Crystal & Symmetry & Case & Theory & Result \\
\hline
Au3InAl & P21/m & - & DFT (r2SCAN) & mean Bader charge (Au) -0.92 e; mean Bader charge (In) 0.79 e; mean Bader charge (Al) 1.98 e \\
Ta2Co3Rh3 & Pmmm, no. 47 & - & DFT (r2SCAN) & unscreened plasma energy of free electrons 4.01 eV; least unscreened plasma energy over polarisations 3.29 eV; lowest plasmon 15.54 eV; sunlight absorbed by an opaque piece 41 %; daylight through a 10 nm film 9 %; width of hyperbolic range 0.00 eV \\
UIrGe & Pnma, no. 62 & 193Ir Mössbauer effect & DFT (r2SCAN) & isomer shift against Ir metal (Ir) 0.96 mm/s \\
Ta2Nb2In & C2/m, no. 12 & - & DFT (r2SCAN) & plasma frequency 3.39 eV; rms Fermi velocity 3.06 ×10⁵ m/s; resistivity times mean free path 14.0 ×10⁻¹⁶ Ω m²; lowest plasma frequency 3.27 eV; highest plasma frequency 3.56 eV; resistivity times mean free path along best axis 12.8 ×10⁻¹⁶ Ω m² \\